Simulation summary

Na2PbHgCl6 (R3)
functional: r2SCAN+rVV10
electron effective mass m*: 1.20 m_0